{"formula": "SrPb3GeSe5", "sg": "#8", "xc": "r²SCAN+rVV10, averaged at 300 K", "mean hole mass [mₑ]": 0.35}
{"formula": "LaRhH3", "sg": "Pm-3m", "xc": "PBE", "density [g/cm³]": 7.42, "energy above competing phases [meV/atom]": -103, "cohesive energy [eV/atom]": 3.91, "states at Fermi level [per eV per atom]": 0.34}
{"formula": "Cs2Sn2O3", "sg": "I4/mmm", "case": "gap: G0W0, wavelength: 589, thickness: 500", "xc": "r²SCAN+rVV10 with independent particles and G0W0's gap, where absorption reaches 1 per μm", "photon energy at which absorption reaches 1 per μm [eV]": 3.34}
{"formula": "K2SnCl2F4", "sg": "#139", "xc": "HSE06", "calculated least direct gap [eV]": 6.22}
{"formula": "K2P2O5F2", "sg": "C2/c", "xc": "r²SCAN+rVV10", "formation energy [eV per atom]": -2.63}
{"formula": "Na3Sb2Br9", "sg": "C2", "xc": "r²SCAN+rVV10", "calculated band gap [eV]": 1.42}
{"formula": "LiPdCu", "sg": "Cmmm", "xc": "r2SCAN", "density [g/cm³]": 7.68, "energy above competing phases [meV/atom]": 27, "cohesive energy [eV/atom]": 3.44, "states at Fermi level [per eV per atom]": 0.23}
{"formula": "BaSiN2", "sg": "Cmce", "xc": "r2SCAN", "hole mass in the heaviest direction [mₑ]": 5.56, "holes' distance to the next band at their edge [eV]": 0.38, "least vertical distance from the electrons' band to the next, near its edge [eV]": 0.00, "holes' least distance to the next band, among the states near their edge [eV]": 0.19, "distance from the electrons' edge to the other spin's [eV]": 0.00, "distance from the holes' edge to the other spin's [eV]": 0.00}
{"formula": "Rb2TiO3", "sg": "Cmcm", "case": "gap: HSE06, wavelength: 589, thickness: 500", "xc": "r²SCAN with independent particles and HSE06's gap, where absorption reaches 1 per μm", "photon energy at which absorption reaches 1 per μm [eV]": 5.26}
{"formula": "cadmium(II) thiocyanate (Cd(SCN)2)", "sg": "#12", "xc": "r2SCAN", "density [g/cm³]": 2.93, "cohesive energy [eV/atom]": 4.48}
{"formula": "NaAuTe", "sg": "#194", "xc": "HSE06 with spin-orbit coupling", "calculated band gap [eV]": 0.00}
{"formula": "BaCu2Si2", "sg": "#139", "xc": "r2SCAN", "share of sunlight that a flat surface absorbs [%]": 47, "plasmonic quality −ε1/ε2 at 555 nm": 0.00, "reflectance at 555 nm [%]": 39, "transmittance of daylight through a film 10 nm thick [%]": 41, "contrast of the reflectance between polarisations at 555 nm [points]": 0, "ratio of the second-greatest to the greatest of the three principal plasma energies": 0.84}
{"formula": "K2Na3Mg2P2", "sg": "#139", "xc": "r²SCAN+rVV10", "formation energy [eV per atom]": -0.49}
{"formula": "Mg4HfAl3B4", "sg": "#156", "xc": "r2SCAN", "share of sunlight that a flat surface absorbs [%]": 18, "plasmonic quality −ε1/ε2 at 532 nm": 1.72, "reflectance at 532 nm [%]": 82, "transmittance of daylight through a film 10 nm thick [%]": 19}
{"formula": "cubic double perovskite strontium zinc tungstate", "xc": "HSE06", "calculated band gap [eV]": 4.48}
{"formula": "Pt3CdIn2", "sg": "#191", "xc": "phonons alone in PBEsol, at 300 K", "mean free path of electrons at 300 K [nm]": 15.7}
{"formula": "NaSb(CO3)2", "sg": "#148", "xc": "DD-r²SCANH with spin-orbit coupling", "calculated band gap [eV]": 5.59}
{"formula": "TlAuBr4", "sg": "#140", "xc": "r²SCAN+rVV10", "volume [Å³ per atom]": 32.7}
{"formula": "MoO3·H2O", "sg": "#2", "xc": "derived from perturbation theory for the dielectric response (r²SCAN)", "largest principal refractive index": 2.01, "largest principal Born charge of Mo [e]": 7.11}
{"formula": "Rb2PdS2", "sg": "#71", "xc": "r²SCAN+rVV10", "density-of-states mass of the electrons [mₑ]": 3.45, "electron mass in the lightest direction [mₑ]": 0.51, "electron mass in the heaviest direction [mₑ]": 12.79, "electrons' distance to the next band at their edge [eV]": 2.95, "density-of-states mass of the holes [mₑ]": 3.75, "hole mass in the lightest direction [mₑ]": 0.74}
{"formula": "MgRuGe", "sg": "#107", "xc": "r²SCAN+rVV10", "magnetic moment [μB per atom]": 0.00}
{"formula": "Pb3HfSiS7", "sg": "#2", "xc": "r²SCAN+rVV10", "magnetic moment [μB per atom]": 0.00}
{"formula": "RbK3BH4", "sg": "#115", "xc": "phonons alone in PBEsol, at 300 K", "mean free path of electrons at 300 K [nm]": 18.8}
{"formula": "FrRb2GeF7", "sg": "#127", "case": "element: Rb", "xc": "r²SCAN, harmonic", "root-mean-square displacement of Rb along one axis at 298 K by r2SCAN [Å]": 0.146}